Calculated properties

[DFT-r2SCAN] V_O + Cl near the interface of m-HfO2(001) on amorphous SiO2, at a depth of 0.7 Å in monoclinic HfO2 from interface 1 (remark: one site in one model; the defect moves or rebonds away from this site; the same calculation in HSE06 missed its lab check): Fermi level above the monoclinic HfO2 VBM at which charge states +1 and 0 have equal formation energy = 4.40 eV